DFT results

Within HSE06 on r2SCAN+rVV10 geometries, Ge-doped polar orthorhombic Hf₀.₅Zr₀.₅O₂ (Pca2₁) with Ge on 6.25% of cation sites (+1% biaxially strained (001) film, disorder represented by a single Hf₁₅Zr₁₅Ge₂O₆₄ SQS, concerted polarization flip, polar and spacer layers exchanging roles) is found to have a calculated band gap (at the transition state) of 5.6 eV.
the gas-phase reaction cyclo[CH2CH2CH2CH2CH2CH2CH2CH2] → cyclo[CH2CH2CH2CH2CH2CH2CH2CH] + H was studied in a collision-limit estimate on CCSD(T)//PBE0-D3(BJ) with Lindemann falloff (remark: not checked against measurements), where its log10 of the upper limit to the rate constant in s⁻¹ at 300 °C in 100 Pa of N₂ equals -18.3.
a substrate-free film with 12 layers of cations cut parallel to (010) from a theta-phase Al₂O₃ crystal (C2/m) (indices defined for lattice constants 11.8, 2.9, 5.6 Å, nothing adsorbed) was studied in one-shot HSE06 on r2SCAN+rVV10 orbitals and geometries (remark: not checked against measurements; the k-mesh can miss a band edge), where its depth of the bulk conduction band minimum below the higher of the two surface vacuum levels equals 1.94 eV and its electron affinity measured from the bulk EC to the lower of the two surface vacuum levels equals 1.80 eV.
the gas-phase reaction GaMe3 + H2O → GaMe2(OH) + CH4 was studied in CCSD(T)//PBE0-D3(BJ) (remark: not checked against measurements; the barrier from the reactants' complex may be much higher), where its ΔH‡ (298 K), one step, relative to separated reactants equals 49.5 kJ/mol.
Within r²SCAN, interstitial F in RuAl (Pm-3m) (most stable site, F next to 2 Al and 2 Ru) is found to have a F vibrational energy ħω (lowest of three modes, frozen host lattice) of 35 meV, an intermediate ħω of the three localized F modes in a rigid host lattice of 35 meV and a highest F vibrational frequency ħω in the rigid-lattice approximation of 55 meV.
The (V_Ga–V_N) defect complex in GaN (total magnetic moment 2 μB for q = +2 and 1 μB for q = +1) was studied in HISS (remark: such values missed their lab check), where its emission FWHM at 0 K for electron capture in charge state +2 equals 0.44 eV and its free-to-bound emission linewidth at 0 K (hole capture in charge state +1) equals 0.42 eV.
Within CCSD(T)//ωB97X-D3(BJ), gas-phase negative ion formation via e⁻ + SbHF₂ → SbF₂ + H⁻ (remark: not checked against measurements) is found to have a thermochemical threshold at 0 K of 2.00 eV.
Within r²SCAN, a Zn atom (bonded to 4 O; 3.84 Å from the defect) at an O vacancy (charge +2; the missing O was bonded to 2 In and 2 Zn; nearest metals Zn at 2.0 Å, In at 2.4 Å, In at 2.4 Å, Zn at 3.0 Å and Ga at 3.4 Å) in amorphous In-Ga-Zn-O (In:Ga:Zn = 1:1:2) (remark: not checked against measurements; a learned potential made the glass; includes a lasting rearrangement of the glass; without the cell's charged background, about 0.2 eV higher per unit of positive charge; with the core hole its sign may differ) is found to have an initial-state zinc 1s core-electron binding energy minus its mean value in the film without defects of 0.52 eV and a Zn 1s binding energy shift without final-state effects, relative to the same atom in the absence of the defect of 0.16 eV.